[r2SCAN ΔSCF on r2SCAN+rVV10 geometries] NH2/H-terminated Si(100)-(2×1) (one of each per dimer, all NH2 on the same side of the dimer row), Cl atom (bonded to Al; one of 3 alike) of intact adsorbed AlCl3, θ = 0.85 nm⁻² (remark: its lab check passed, but had no case like this): core-level Cl 2p3/2 binding energy (from the vacuum level of the adsorbate-free surface, calibrated to one measured line) = 203.38 eV
[ωB97M-V//ωB97X-D3(BJ)] breakup of the free negative ion CrO2Cl(NH2)⁻ into CrOCl(NH2)⁻ and O fragments (remark: not checked against measurements; unsure, as CCSD(T) disagrees; the double hybrid and the other functionals disagree): dissociation energy at 0 K = 4.86 eV
[PBE0-D3(BJ)//ωB97X-D3(BJ)] the gas-phase dissociative electron attachment e⁻ + nPrNH2 → nPr + NH2⁻, parent molecule: propylamine (remark: not checked against measurements): thermochemical threshold energy at 0 K = 2.96 eV
[ωB97M-V//r2SCAN+rVV10] hydroxylated m-ZrO2(-111) with 4.5 × 10¹⁴ bridging OH/cm², reaction OH* + BuSH → SBu* + H2O (BuSH = butanethiol), 1.33 nm² of surface per supercell (remark: not checked against measurements): reaction energy (from the separated reactants to the adsorbed products) = -1.25 eV, reaction energy (from the separated reactants to the separated products) = -0.18 eV, desorption energy of the gaseous product = 1.07 eV
[rev-vdW-DF2//r2SCAN+rVV10] amorphous SiO2 with 4.1 OH per nm², reaction [C4H10O2Si]H* + MoO2Cl2 → [C4H10O2Si]MoO2Cl* + HCl at a full inhibitor layer of butyltrihydroxysilane (bound by Si(nBu)(OH)3 + H* → SiC4H11O2* + H2O; 2.8 per nm²), 1.45 nm² cell (remark: not checked against measurements; one patch of a glass that a learned potential made; the slab has a lower form): transition-state energy (relative to the separated reactants) = -0.07 eV, activation barrier (from the adsorbed state) = 0.73 eV, reaction energy (from the separated reactants to the adsorbed products) = -0.25 eV, reaction energy (from the separated reactants to the separated products) = -0.02 eV
[rev-vdW-DF2//r2SCAN+rVV10] bare molybdenum(110), reaction Mo(CO)6 → Mo(CO)5* + CO* at a full inhibitor layer of 2,2,6,6-tetramethyl-3,5-heptanedione (enol) (bound by Hthd → C11H19O2* + ½ H2; 1.3 per nm²), 1.54 nm² of surface per supercell (remark: not checked against measurements; from a constrained structure, not a true saddle; the top may be a constrained point on the way into the layer): transition-state energy (relative to the separated reactants) = -0.17 eV, shift of the transition-state energy by the inhibitor (inhibited less uninhibited surface, each at its best site) = 4.45 eV
[r2SCAN+rVV10] Hf(OiPr)4 adsorbed on bare Ru(0001), molecularly adsorbed at 0.63 per nm²: net Bader charge on the adsorbate = -0.19 e, work function change on adsorption = -1.41 eV
[HSE] β-gallium(III) oxide in C2/m, no. 12, (F_{O} + Va_{Ga}) complex, charge +1, spin 3/2, on the Ga site with 4 O at a mean 1.84 Å and the O site with 3 Ga at a mean 1.91 Å, about Cs symmetry, nucleus: F with 2 Ga at 1.96 Å, part of the defect, 3.06 Å from the atom with the most spin (remark: the ground state is unsure; in a test radical the isotropic part was over 25% off the all-electron value): isotropic ¹⁹F hyperfine coupling a = 0.08 MHz, axial ¹⁹F hyperfine coupling b (A∥ = a + 2b) = 2.46 MHz
[HSE06 (relaxed in HSE06)] amorphous indium gallium zinc oxide (In:Ga:Zn = 1:2:1 in atomic ratio) with interstitial oxygen, site that forms a peroxide in charge state 0, with one O bonded to Zn at 2.03 Å and In at 2.17 Å and the other to In at 2.18, 2.25 and 2.52 Å (remark: a learned potential made the glass; not checked against measurements, and a related check on crystals missed; one site in one model): transition level below conduction band (0/-1) = 1.24 eV, transition level below conduction band (-1/-2) = 1.67 eV, transition level above valence band (0/-2) = 1.31 eV, transition level above valence band (0/-1) = 1.52 eV, transition level above valence band (-1/-2) = 1.10 eV
[DLPNO-CCSD(T)/CBS//B3LYP-D4 plus ωB97M-V/SMD solvation] the aqueous reaction H2O2 + Sn(OH)2(CH3)(OSn(OH)3) → Sn(OH)3(OOH) + Sn(OH)3(CH3), undissociated molecules at 1 mol/L in pure water, no explicit solvent (remark: checked against only a few measurements): Gibbs energy of reaction at 25 °C = 18.4 kJ/mol
[r²SCAN] amorphous phase of In-Ga-Zn-O with 3:1:2 cation stoichiometry, In atom (bonded to 5 O; to 6 O without the defect; 3.60 Å from the defect) at an O vacancy holding one H (charge -1; as H on metal; the missing O was bonded to 1 In, 1 Ga and 2 Zn; nearest metals Zn at 1.9 Å, Ga at 1.9 Å, Zn at 2.4 Å, In at 3.2 Å and Ga at 3.4 Å) (remark: such values missed their lab check, which had only other elements; a learned potential made the glass; it may ionize in a larger cell; metals trap two of the electrons, and in HSE06 such forms are almost never as stable as charge +1): quadrupole coupling C_Q of ¹¹⁵In = 305 MHz, field-gradient asymmetry η = 0.86
[r²SCAN] InGaZnO4 with an amorphous structure, O atom (bonded to 1 In, 1 Ga and 1 Zn; to 1 In, 1 Ga and 2 Zn without the defect; 2.93 Å from the defect) at an O vacancy (charge +2; the missing O was bonded to 1 Ga and 2 Zn; nearest metals Zn at 2.3 Å, Zn at 3.0 Å, Ga at 3.4 Å, Zn at 3.5 Å and Ga at 3.6 Å) (remark: not checked against measurements; a learned potential made the glass; includes a lasting rearrangement of the glass; without the cell's charged background, about 0.2 eV higher per unit of positive charge; with the core hole its sign may differ): initial-state O 1s binding-energy shift (relative to its element's mean in the defect-free film) = -0.18 eV, initial-state O 1s binding-energy shift (relative to the same atom without the defect) = -0.72 eV
[PBEsol + defect scattering theory] CoSi2 in Fm-3m, interstitial Mn (remark: not checked against measurements; the functionals differ widely): residual resistivity in the dilute limit = 10.3 μΩ cm per at.%
[CCSD(T)//PBE0-D3(BJ)] gas-phase reaction Li(OH) → Li + OH (remark: not checked against measurements): bond dissociation enthalpy at 298 K = 429.3 kJ/mol
[r²SCAN] H interstitial near the interface of fully strained Al0.25Ga0.75N on GaN(0001), 2.5 Å into the Al0.25Ga0.75N from interface 1, the Ga face, (0001), of GaN against Al0.25Ga0.75N, bonded to 1 Ga + 1 N at charge +1, bonded to 1 Al + 2 Ga at charge -1 (remark: one site in one model; a metastable level in HSE06; the same calculation in HSE06 missed its lab check): transition level above valence band of GaN (0/-1) = 1.44 eV
[GGA-PBEsol] Co at the coincidence interface of Ru(0001) with Ti(0001), one solute atom per 1.01 nm², matched at 16:13 surface cells, rotated by 13.9°, Ti strained by 2.2% and 2.2% (remark: the same calculation in r2SCAN missed its lab check; an idealized interface, with no sites tried inside the Ti; the conductor would break within itself first): Rice-Wang change in the work of separation per solute atom (negative if embrittling) (solute on the Ti fracture surface) = 0.32 eV
[HISS] an O vacancy holding one H in amorphous In-Ga-Zn oxide (In:Ga:Zn = 5:1:3) (remark: a learned potential made the glass; not checked against measurements; leaves out sites that trap nothing; some of its traps are shallow in r2SCAN, and may ionise in a larger cell): standard deviation over sites of the transition level (+1/-1) = 0.29 eV, standard deviation over sites of the transition level (+1/-1, after any downhill hop at each charge) = 0.31 eV
[transition-state theory on r2SCAN+rVV10] bare tungsten(110), reaction [C4H3N]H* + MoCl5 → [C4H3N]MoCl4* + HCl at a full inhibitor layer of pyrrole (bound by pyrrole → C4H4N* + ½ H2; 4.7 per nm²), surface cell area 1.48 nm², p = 10 Pa (remark: not checked against measurements; each molecule is taken to wait as the bound ion; from a constrained structure, not a true saddle; the adsorbed precursor is ionized, so this holds only at about one per cell; the separated products may be too high; with estimated vibrations): log10 of the net rate per site in s⁻¹, ignoring competing reactions (250 °C) = -0.9, log10 of the net rate per site in s⁻¹, ignoring competing reactions (400 °C) = 1.8, log10 of the net rate per site in s⁻¹, ignoring competing reactions (550 °C) = 3.4
[CCSD(T)//ωB97X-D3(BJ)] GaF2 + SiH3F abstraction channel of the gas-phase GaF3 + SiH3 reaction: reaction enthalpy at 298 K = -106.7 kJ/mol
[GGA-PBEsol] Sc-doped wurtzite GaN with Sc on 41.7% of cation sites, filling adjacent (0001) planes one after another, no applied stress, Ga28Sc20N48 supercell, polarization reversed uniformly by way of the layered hexagonal phase: spontaneous polarization (half the charge switched along c) = 117.6 μC/cm²
[r2SCAN+rVV10] amorphous-phase Zn2SiO4, reaction Zn-O + H2O → Zn-OH + H-O of one molecule with one Zn-O bond, at one representative 1.9 Å Zn–O bond, attacked Zn coordinated by 4 O, leaving O by 1 Si and 2 Zn at 113° and 119° to that bond (remark: a learned potential made the glass; other bonds change too; the attacked bond doesn't fully break; includes a lasting rearrangement of the glass): zero-point correction to the reaction energy (from the free gas and the empty glass) = 0.09 eV
[ωB97M-V/C-PCM//B3LYP-D4] wet-etch step in which aqueous OH⁻ breaks the Hf-O bond of the HfO2 cluster model Hf(OH)3-OHf(OH)3, no further explicit waters, etchant at 1 mol/L, hydrolysis (remark: this method missed its lab check; includes the metal's uptake of water; the metal may hold too few waters; with so few waters the separated reactants lie too high, so the etchant seems too reactive; forms with a further bridge, which can be much lower, were left out): Gibbs energy of the reactant complex relative to the separated reactants (25 °C) = -151.9 kJ/mol, Gibbs energy of the transition state relative to the separated reactants (Hf-O breaks, 25 °C) = -39.6 kJ/mol, Gibbs energy of the product complex relative to the separated reactants (25 °C) = -30.2 kJ/mol
[CCSD(T)//ωB97X-D3(BJ)] gaseous CClBrI, name: bromochloroiodomethyl radical (remark: not checked against measurements): vertical ionization energy = 7.93 eV, vertical electron affinity = 1.07 eV, adiabatic electron affinity = 2.33 eV, anion vertical detachment energy = 3.17 eV
[PBE0-D3(BJ)//ωB97X-D3(BJ)] gas-phase abstraction Ni(acac)2 + Cl → Ni(CH3C(O)CHC(CH2)O)(acac) + HCl, acac: acetylacetonate (remark: the same calculation in ωB97M-V missed its lab check on activation energies; a ground state's spin is unsure): activation enthalpy at 298 K (from separated reactants, quartet path) = -38.1 kJ/mol